First-principles data

We ran r2SCAN on CaSi in Pnma and found that its free-carrier plasma frequency is 2.20 eV, its rms band velocity at the Fermi level is 3.55 ×10⁵ m/s, its product of electrical resistivity ρ and carrier mean free path λ is 41.8 ×10⁻¹⁶ Ω m², its minimum plasma frequency is 1.63 eV, its ħω_p (max) is 2.65 eV and its ρ × λ (best axis) is 27.9 ×10⁻¹⁶ Ω m².

When SnGaZnSc in Pmmm is calculated with r2SCAN, the free-carrier plasma frequency is 6.44 eV, the rms band velocity at the Fermi level is 8.52 ×10⁵ m/s, the product of electrical resistivity ρ and carrier mean free path λ is 10.9 ×10⁻¹⁶ Ω m², the minimum plasma frequency is 6.06 eV, the ħω_p (max) is 6.73 eV and the ρ × λ (best axis) is 9.97 ×10⁻¹⁶ Ω m².

We ran r2SCAN on LaOBr in P4/nmm and found that its bulk modulus B is 42 GPa.

When CoZrLiGe in F-43m is calculated with r2SCAN, the energy separation between the two highest valence bands is 0.00 eV.

We ran r2SCAN on Y5Al2Sb in I4/mcm and found that its yttrium 4d density of states at the Fermi energy per eV per yttrium atom is 1.21, its aluminum 3p density of states at the Fermi energy per eV per aluminum atom is 0.26, its antimony 5s density of states at the Fermi energy per eV per antimony atom is 0.007 and its antimony 5p density of states at the Fermi energy per eV per antimony atom is 0.062.

When LiAcTh2N4 in Cmcm is calculated with HSE06, the theoretical min. direct gap is 1.79 eV, the theoretical band gap with SOC is 1.14 eV and the theoretical smallest direct gap including spin–orbit coupling (SOC) is 1.50 eV.

When RuRh2Zn in P4/mmm is calculated with r2SCAN, the absorption cross section per particle volume (C<sub>abs</sub>/V) for a small sphere immersed in water, 400 to 700 nm is 7.7 μm²/μm³ and the absorption cross section per particle volume (C<sub>abs</sub>/V) for a small sphere immersed in water, 700 to 1350 nm is 2.3 μm²/μm³.

When Mn2Cu3Au4 in C2/m is calculated with r2SCAN, the magnetic moment at the Mn site is 4.14 μB.

When MgCu<sub>2</sub>O<sub>4</sub> in I4<sub>1</sub>/amd is calculated with r2SCAN, the electron DOS effective mass is 5.6 m_0, the 300 K effective density of conduction-band states N<sub>C</sub> is 3.3e+20 per cm³, the energy separation to the next conduction band is 0.00 eV, the m<sub>h</sub> is 4.3 m_0, the m*<sub>DOS</sub>,h is 6.8 m_0 and the valence band effective density of states N<sub>v</sub> at 300 K is 4.4e+20 per cm³.

We ran r2SCAN on Co<sub>12</sub>Fe<sub>5</sub>Y<sub>2</sub> in R-3m and found that its magnetic moment at the Y site is -0.31 μB.

We ran r2SCAN on Pu<sub>3</sub>CeK<sub>4</sub>O<sub>12</sub> in P-1 and found that its V/N is 16 A^3/atom.

We ran r2SCAN on NaMgBeF5 in C2/c and found that its E_above_hull is 0.0 meV atom⁻¹, its atomization energy per atom is 4.90 eV per atom and its density ρ is 2.82 g/cm3.